Simulation summary

Ga2Se5 in C2/m was studied in a fit to the RPA's screening (on r2SCAN's bands), where its inverse screening length equals 1.19 Å⁻¹.
Within a fit to the RPA's screening (on r2SCAN's bands), HfOS in P213 is found to have an inverse screening length of 1.41 Å⁻¹.
Within a fit to the RPA's screening (on r2SCAN's bands), LiTaO2 in P63/mmc is found to have an inverse screening length of 1.43 Å⁻¹.
Within a fit to the RPA's screening (on r2SCAN's bands), Ga2TeSe2 in I41md is found to have an inverse screening length of 1.17 Å⁻¹.
AgNbO3 in C2/m was studied in a fit to the RPA's screening (on r2SCAN's bands), where its inverse screening length equals 1.28 Å⁻¹.
Within a fit to the RPA's screening (on r2SCAN's bands), In2S3 in I41/amd is found to have an inverse screening length of 1.23 Å⁻¹.
Lu3AlO6 in R-3 was studied in a fit to the RPA's screening (on r2SCAN's bands), where its inverse screening length equals 1.46 Å⁻¹.
Be2PN3 in Cmc21 was studied in a fit to the RPA's screening (on r2SCAN's bands), where its inverse screening length equals 1.51 Å⁻¹.